We ran r²SCAN+rVV10 on EuYbInS4 in #62 and found that its number of electrons in occupied 5d states per Eu atom is 1.4, its number of electrons in occupied 4f states per Eu atom is 6.6, its europium 4f band centre (filled states only, Fermi level at zero) is -0.54 eV, its number of electrons in occupied 5d states per Yb atom is 1.7, its number of electrons in occupied 4f states per Yb atom is 13.3 and its ytterbium 4f band centre (filled states only, Fermi level at zero) is -1.20 eV.
We ran r2SCAN on YPd2In2 in #11 and found that its formation energy from the elements is -0.75 eV atom⁻¹.